First-principles data

Q: What does CHGNet 0.3.0 (machine-learned potential) give for Al3PN2 (Cmc2_1, No. 36) (-1.5% uniaxial strain along [001])?
A: The energy relative to the unstrained cell is 1.072 meV/atom and the uniaxial stress, positive in tension is -1.712 GPa.

Q: What does TPSS give for AlSb (P63/mmc)?
A: The density of states within about 0.2 eV of the Fermi level is 0.392 states/eV per atom, the mean Fermi velocity is 7.301 10⁵ m/s and the energy relative to the zinc blende structure is 167.8 meV/atom.

Task: estimate the PET-OMat-S+D3(BJ) (machine-learned potential) result for lutetia (R3m, No. 160).
Answer: lowest optical phonon at the zone centre (negative if imaginary) 76.65 cm⁻¹

Q: What does DFT-PBEsol give for ordered Ge0.25Si0.75 (P-4m2, No. 115) (-1.5% biaxial strain in the (001) plane)?
A: The volume is 20.4 Å³/atom.

Task: estimate the WC result for a two-dimensional (2D) nanosheet of ordered WTe0.75S1.25 (-1.5% biaxial strain in its plane).
Answer: density of states within about 0.2 eV of the Fermi level 0.268 states/eV per atom

Q: What does DFT-PBEsol give for Al3Ga2YN6 (P3m1, No. 156) (+2% biaxial strain in the (11-20) plane)?
A: The mean electron mass is 0.21 m_e.

Q: What does DFT-PBEsol give for W2Ru3 (I4/mmm)?
A: The density is 15.49 g/cm³, the mean distance to the nearest neighbour is 2.676 Å, the lattice constant a is 2.706 Å, the lattice constant c is 19.64 Å and the mean distance from the Ru site to its 8 nearest neighbours is 2.673 Å.

Task: estimate the DFT-PBE result for SnHfO4 (Cmmm, No. 65) (+1.5% shear strain between [010] and [001]).
Answer: lowest optical phonon at the zone centre (negative if imaginary) 115.8 cm⁻¹

Task: estimate the DFT-PBE result for CdSnSSe (P4/mmm) (at 3 GPa).
Answer: lattice constant a 4.054 Å, lattice constant c 5.612 Å, density 6.162 g/cm³, mean distance to the nearest neighbour 2.806 Å, shortest distance from Sn to its first shell of neighbours 2.806 Å and longest distance from Sn to its first shell of neighbours 2.866 Å

Q: What does MACE-MPA-0 (machine-learned potential) give for AlTaO4 (Pbcn) (+1.6% biaxial strain in the (010) plane, other dimensions held)?
A: The energy relative to the unstrained cell is 8.290 meV/atom and the mean in-plane stress, positive in tension is 7.754 GPa.

Task: estimate the DFT-PBE result for Mg3Cd3S5Se (Pmm2, No. 25).
Answer: calculated band gap 0.70 eV

Task: estimate the DFT-PBE result for GaInCdO4 (Imma, No. 74) (-0.75% biaxial strain in the (100) plane).
Answer: longest distance from Cd to its first shell of neighbours 2.214 Å and strain normal to the (100) plane 0.741 %

Task: estimate the PET-OMat-S (machine-learned potential) result for a sheet of MgAl2H8.
Answer: lowest optical phonon at the zone centre (negative if imaginary) 149.2 cm⁻¹

Task: estimate the HSE06@PBE result for AlGaIn2O6 (P-6m2, No. 187) (+2% biaxial strain in the (11-20) plane, other dimensions held).
Answer: calculated band gap 3.11 eV

Task: estimate the PET-OMAD-S (machine-learned potential) result for HgPbS2 (I4/mcm, No. 140).
Answer: energy of formation -0.25 eV/atom

Task: estimate the MS2 result for a two-dimensional (2D) nanosheet of indium monosulfide (+0.75% biaxial strain in its plane).
Answer: calculated band gap 2.20 eV

Q: What does DFT-r2SCAN give for SrNa2GeS4 (I-42m, No. 121)?
A: The lattice constant a is 7.151 Å, the lattice constant c is 7.508 Å, the density is 2.893 g/cm³ and the mean distance to the nearest neighbour is 2.448 Å.
In the lab, SrNa2GeS4 (trigonal, R3c) shows a density of 2.998 g/cm³ (calculated from lattice parameters).

Task: estimate the SevenNet-l3i5 (machine-learned potential) result for V2CSi (R-3m, No. 166) (+0.75% biaxial strain in the (0001) plane).
Answer: volume 11.6 Å³/atom

Q: What does DFT-PBE give for Pd3Cu (Cmmm) (+1.6% biaxial strain in the (001) plane) (remark: doubtful)?
A: The energy relative to the unstrained cell is 5.789 meV/atom.

Q: What does DFT-PBEsol give for LiSbS2 (Pmmm, No. 47) (at 4 GPa)?
A: The lattice constant a is 3.350 Å, the lattice constant b is 3.508 Å, the lattice constant c is 6.904 Å, the density is 3.946 g/cm³, the mean distance to the nearest neighbour is 2.380 Å and the shortest distance from Li to its first shell of neighbours is 2.327 Å.

Q: What does PET-OMat-S+D3(BJ) (machine-learned potential) give for GaInSSe (P3m1, No. 156) (+4.5% biaxial strain in the (0001) plane, other dimensions held)?
A: The energy relative to the unstrained cell is 30.31 meV/atom and the mean in-plane stress, positive in tension is 3.900 GPa.

Q: What does DFT-PBE give for NbHfSi2O8 (P2, No. 3) (-2.4% uniaxial strain along [100])?
A: The longest distance from Hf to its first shell of neighbours is 2.093 Å and the mean transverse strain is 0.609 %.

Q: What does DFT-PBEsol give for paraelectric lithium tantalate (-1.5% uniaxial strain along [1-100])?
A: The lowest optical phonon at the zone centre (negative if imaginary) is -170.9 cm⁻¹.

Task: estimate the HSE03 result for Hg5S2Se2Te (I-4m2, No. 119).
Answer: calculated band gap 0.00 eV

Q: What does DFT-PBE give for Co6TbSi6 (P6/mmm, No. 191)?
A: The lattice constant a is 4.948 Å and the lattice constant c is 7.620 Å.

Task: estimate the DFT-PBE result for MoVN2 (P-6m2, No. 187) (+0.5% uniaxial strain along [11-20]).
Answer: density of states within about 0.2 eV of the Fermi level 0.494 states/eV per atom, mean Fermi velocity 4.075 10⁵ m/s, energy relative to the unstrained cell 0.370 meV/atom and uniaxial stress, positive in tension 2.752 GPa

Q: What does PBEsol+D3 give for Na4K4SiGe3As8 (C2, No. 5) (-3.6% biaxial strain in the (001) plane, other dimensions held) (remark: doubtful)?
A: The hole mass (harmonic mean over directions) is 1.075 m_e.

Q: What does DFT-PBE give for GaNi12Ti3 (P-6m2, No. 187)?
A: The lattice constant a is 5.085 Å and the lattice constant c is 8.286 Å.

Q: What does DFT-r2SCAN give for Cr2TeO6 (P4_2/mnm, No. 136) (remark: not the ground state)?
A: The largest spin moment on one atom is 2.710 μB.
Experimentally, Cr2TeO6 (P42/mnm) has an ordered moment of 2.5 μB (tetragonal, for Cr, neutron diffraction).

Task: estimate the DFT-PBE result for CdSb2 (Pna2_1, No. 33).
Answer: volume 37.2 Å³/atom

Task: estimate the DFT (LDA) result for FeCoPt2B4 (Pm) (-0.8% biaxial strain in the (100) plane).
Answer: longest distance from B to its first shell of neighbours 2.241 Å and strain normal to the (100) plane 0.696 %

Q: What does MACE-MPA-0+D3(BJ) (machine-learned potential) give for In3GaSb4 (P-43m)?
A: The volume is 33.1 Å³/atom.